O-terminated TiN(111) (1 ML of O on the sites of the next N layer, with H on one third of the O atoms), C atom (bonded to O and 2 C, and to Ti of the surface) of intact adsorbed hexafluoroacetylacetone (enol), coverage 1.08 per nm² by RPBE ΔSCF on r2SCAN+rVV10 geometries (remark: its lab check passed, but had no case like this; an idealized termination; a bond of the surface opens) → binding energy of the C 1s photoemission line (zero at the Fermi level, calibrated using one measured line) 285.54 eV
interstitial O at the metastable form of the coincidence interface of Al-terminated θ-CuAl2(001) with N-terminated WC-type TaN(0001), one solute atom per 1.08 nm², matched at 3:15 surface cells, rotated by 15°, TaN strained by 0.1% and -3.7% by DFT-PBEsol (remark: not checked against measurements; an idealized interface, with no sites tried inside the TaN; the clean interface may be only metastable; a lower structure may exist) → minimum segregation energy over all sites, referenced to an interstitial site in bulk CuAl2 (negative = attractive) -0.67 eV
Ta2N (P-3m1, #164), random substitution of nitrogen by chlorine, 3.0 per 100 lattice sites, or 9% of the N sites by DFT-PBEsol (remark: many defects may have changed form on relaxing) → closest Cl···Cl contact 2.66 angstrom, shortest Cl–N distance 2.88 angstrom, shortest Cl–Ta distance 2.35 angstrom, closest N···N contact 2.89 angstrom, shortest N–Ta distance 2.11 angstrom, closest Ta···Ta contact 2.57 angstrom
HfO2 (Pca2_1, #29), Ag_Hf defect by DFT (r2SCAN) → closest silver–oxygen distance, charge state +1 2.04 angstrom, off-center displacement of Ag (charge state +1) 0.27 angstrom, closest silver–oxygen distance, charge state 0 2.03 angstrom, off-center displacement of Ag (charge state 0) 0.24 angstrom, closest silver–oxygen distance, charge state -2 2.10 angstrom, off-center displacement of Ag (charge state -2) 0.17 angstrom
α-quartz SiO2(0001) with 9.7 geminal silanols per nm², etch step (*O)SiF3 + NH3(g) → *OH + SiF3(NH2)(g) (NH3 breaking the last Si-O back bond; once the site has reacted with 1 HF), 1.44 nm² cell by r2SCAN+rVV10 (remark: not checked against measurements) → E_ads of the reactant (negative if bound) -0.80 eV, relative energy of the separated products (separated reactants = 0) 0.91 eV, ΔE_rxn (separated reactants → separated products, best site found) 0.56 eV, relative energy of the adsorbed product state (separated reactants = 0) 0.07 eV
Ni_Mo in MoSi2(110) (tetragonal, Mo/Si termination, site depth 4.6 Å) by rev-vdW-DF2 (remark: this method missed its lab check on pure metals) → ΔE_subst with ferromagnetic Ni(s) as source and Mo(s) as sink 2.10 eV
hydroxylated m-ZrO2(-111) surface (4.5 bridging OH/nm²), reaction [C2H5O]* + HfCl4 → Cl* + [C2H5O]HfCl3* at a full inhibitor layer of ethanol (bound by EtOH + OH* → C2H5O* + H2O; 4.5 per nm²), 1.33 nm² cell, gas at 10 Pa by transition-state theory on ωB97M-V//r2SCAN+rVV10 (remark: not checked against measurements; from a constrained structure, not a true saddle; with estimated vibrations) → log10 of the reaction probability at 250 °C 0.0
fluorine incorporated in place of oxygen in an amorphous oxide of In, Ga and Zn in the atomic ratio 1:1:4, at an O site originally bonded to Zn at 1.99 Å, Zn at 2.03 Å, Zn at 2.04 Å, Zn at 2.09 Å by HSE06 (relaxed in HSE06) (remark: a learned potential made the glass; not checked against measurements; one site in one model) → reaction energy for filling the oxygen vacancy with ½F2 (charge state 0 → +1, Fermi level at the CBM, negative if favorable) -4.65 eV, reaction energy for filling the oxygen vacancy with ½F2 (charge state +2 → +1, Fermi level at the CBM, negative if favorable) -4.98 eV
β-Ga2O3, Va_Ga defect, charge 0, spin 1/2, on the Ga site with 4 O at a mean 1.84 Å, about C1 symmetry, nucleus: Ga with 6 O at 1.92 to 2.20 Å, 2.2 Å from the atom with the most spin by hybrid DFT (HSE06) (remark: this charge is never the stable one) → spin density integrated over the atom's Voronoi cell -0.001 electrons, local s-channel spin population (PAW-sphere projection) -0.001 electrons, PAW-sphere p spin population of the atom -0.002 electrons, d-orbital spin population in the atom's PAW sphere 0.001 electrons
reaction Al(NH2)3(g) → Al(NH2)2(g) + NH2(g) by ωB97M-V//ωB97X-D3(BJ) (remark: not checked against measurements) → BDE(0 K) 4.70 eV
GaCl3 adsorbate on a clean amorphous InGaZnO4 substrate, coverage 0.86 per nm², intact by rev-vdW-DF2//r2SCAN+rVV10 (remark: not checked against measurements; partly dissociated, with a bond stretched by over 18%; one small patch, and a learned potential made the glass; counts from the monomer, though the vapour can be largely dimers) → adsorbate binding energy Eb (more negative = stronger binding) -2.64 eV
bare (110) face of tungsten, reaction Hf(NMe2)4 → C8H23HfN4* + H* (by C-H scission; Hf(NMe2)4 = tetrakis(dimethylamido)hafnium) at a full inhibitor layer of butylamine (bound by BuNH2 → C4H10N* + ½ H2; 6.1 per nm²), 1.48 nm² cell, gas at 10 Pa by transition-state theory on r2SCAN+rVV10 (remark: not checked against measurements; from a constrained structure, not a true saddle; the final products' energy is unknown; the inhibitors move aside, over an unknown barrier; with estimated vibrations) → log10 of the site-normalized net reaction rate in s⁻¹ at 150 °C, with competing channels neglected -79.6, log10 of the site-normalized net reaction rate in s⁻¹ at 250 °C, with competing channels neglected -65.7, log10 of the site-normalized net reaction rate in s⁻¹ at 350 °C, with competing channels neglected -56.2
unpassivated TiC(100) surface, etch step NF3(g) → F (on 1 Ti) + NF2 (on 1 Ti) (NF3 breaking its N-F bond), 1.21 nm² cell by rev-vdW-DF2//r2SCAN+rVV10 (remark: not checked against measurements; the path was followed in a higher electronic state) → ΔE_rxn (separated reactants → product) -1.93 eV
decomposition of surface-bound RhCl2 to surface-bound RhCl and Cl on Rh(111) with 15.9 coadsorbed Si atoms per nm², 1.01 nm² cell by rev-vdW-DF2 (remark: this method missed its lab check on clean surfaces' barriers) → reverse activation barrier from the separately adsorbed products 0.31 eV, transition-state destabilization relative to the clean surface, both energies referenced to the gas (positive = less stable) -0.64 eV
t-Hf0.5Zr0.5O2 (112) slab in vacuum (P42/nmc, 10 cation layers), indexed on a 3.6 × 3.6 × 5.2 Å cell, Hf and Zr in alternate planes, bare by r2SCAN+rVV10 (remark: this method missed its lab check; it may have no barrier to the lower form; only metastable) → interlayer relaxation between cation layers 1 and 2 relative to the bulk (numbered from the surface, averaged over both faces) -17.6 %, interlayer relaxation between cation layers 2 and 3 relative to the bulk (numbered from the surface, averaged over both faces) 13.3 %, interlayer relaxation between cation layers 3 and 4 relative to the bulk (numbered from the surface, averaged over both faces) -2.9 %, interlayer relaxation between cation layers 4 and 5 relative to the bulk (numbered from the surface, averaged over both faces) 1.4 %, interlayer relaxation between cation layers 5 and 6 relative to the bulk (numbered from the surface, averaged over both faces) 0.1 %
c-BAs, Ru_B defect by DD-RSH-CAM (remark: unreliable, as a larger cell changes the relaxation energy greatly) → mean phonon energy of the q → q + 1 hole-capture transition with q = 0 37 meV